ZrCoAs [Pnma]
functional: r2SCAN
formation energy: -0.86 eV atom⁻¹